Calculated properties

Task: estimate the PBEsol result for the band of the symmetric Si-C stretch of CH3 bonded to Si (mixed with the rock of CH3 bonded to Si; motion of the slab's own bonds; one mode per cell) on amorphous SiO2 with 4.1 Si-CH3 per nm² (1.5 nm² surface cell) (remark: such values missed their lab check in r2SCAN+rVV10; one small patch, and a learned potential made the glass; less sure, as it couples to atoms that were held).
Answer: harmonic normal-mode frequency 677 cm^-1

Q: What does PBEsol give for the band of the symmetric N-H stretch of NH2 bonded to Hf and Si (one mode per cell) at the reacting site after the step N-H* + Hf(NEtMe)4 → N-Hf(NEtMe)3* + HNEtMe on β-Si3N4(0001) (NH2: 6.0 nm⁻², NH: 6.0 nm⁻²) (1.5 nm² surface cell) (remark: such values missed their lab check in r2SCAN+rVV10; the product may have lower forms)?
A: The harmonic normal-mode frequency is 3351 cm^-1.

Q: What does HSE06 at r²SCAN's lattice give for Zn on Si's site next to interstitial F in diamond cubic Si (Fd-3m) (charge -1, C1 symmetry, local vibrational mode: the only one, mainly a stretch of Si-F)?
A: The ω_harm (64-site cell, 1 k-point) is 793 cm^-1.

Task: estimate the PBEsol result for the band of the N-H stretch of NH bonded to C and Hf (one mode per cell) at the reacting site after the step OH* + aniline → NHPh* + H2O on hydroxylated monoclinic HfO2(-111), with 2.3 terminal OH and 2.3 bridging OH per nm² (1.3 nm² cell) (remark: such values missed their lab check in r2SCAN+rVV10; the product may have lower forms).
Answer: harmonic normal-mode frequency 3413 cm^-1

Q: What does r²SCAN+rVV10 give for the band of the O-H stretch of weakly hydrogen-bonded OH bonded to two Al (the lower in wavenumber of 2 such; one mode per cell) at the reacting site after the step O-H* + MoOCl4 → O-MoOCl3* + HCl on hydroxylated α-Al2O3(0001) with a bridging OH density of 15.3 nm⁻² (1.4 nm² surface cell) (remark: such values missed their lab check in r2SCAN+rVV10; the product may have lower forms)?
A: The harmonic normal-mode frequency is 3588 cm^-1 and the ω_harm (D in place of H) is 2612 cm^-1.